- K4BaPu3O12 (Im-3m): DFT (r2SCAN) saturation magnetisation μ_0M_s 0.21 T
- NaCr2Cl6 (No. 12): r2SCAN+U saturation magnetisation μ_0M_s 0.39 T
- Fe2Co5 (No. 2): DFT (r2SCAN) saturation magnetisation μ_0M_s 2.26 T, spin polarization ratio at the Fermi level -65 %
- RhPdPt14 (No. 38): DFT (r2SCAN) saturation magnetisation μ_0M_s 0.31 T, spin polarization ratio at the Fermi level -10 %
- C6H18Cl4CoN2 (P-1): r2SCAN+rVV10 saturation magnetisation μ_0M_s 0.11 T
- Mn3OF5 (No. 1): r2SCAN+U saturation magnetisation μ_0M_s 0.94 T, spin polarization ratio at the Fermi level 100 %
- Y5RuSi2 (No. 55): DFT (r2SCAN) saturation magnetisation μ_0M_s 0.022 T, spin polarization ratio at the Fermi level 16 %
- β-TiIr (No. 221): DFT (r2SCAN) saturation magnetisation μ_0M_s 0.28 T, spin polarization ratio at the Fermi level 59 %
- CoNi3Pd (No. 11): DFT (r2SCAN) saturation magnetisation μ_0M_s 0.90 T, spin polarization ratio at the Fermi level -77 %
- CrFe4Pd15 (No. 123): DFT (r2SCAN) saturation magnetisation μ_0M_s 0.58 T, spin polarization ratio at the Fermi level -56 %
- Sr3MgO (No. 221): r2SCAN+rVV10 saturation magnetisation μ_0M_s 0.027 T, spin polarization ratio at the Fermi level 14 %
- PaCuPO (No. 129): DFT (r2SCAN) saturation magnetisation μ_0M_s 0.17 T, spin polarization ratio at the Fermi level 78 %
- Ta3MnRu2 (Cmmm): DFT (r2SCAN) saturation magnetisation μ_0M_s 0.099 T, spin polarization ratio at the Fermi level 45 %
- La4Sc (I4/mmm): DFT (r2SCAN) saturation magnetisation μ_0M_s 0.047 T, spin polarization ratio at the Fermi level 21 %
- Zr5InGa2 (I4/mcm): DFT (r2SCAN) saturation magnetisation μ_0M_s 0.24 T, spin polarization ratio at the Fermi level 0.0 %
- Sr10Ge6F (I-42m): DFT (r2SCAN) saturation magnetisation μ_0M_s 0.016 T, spin polarization ratio at the Fermi level -39 %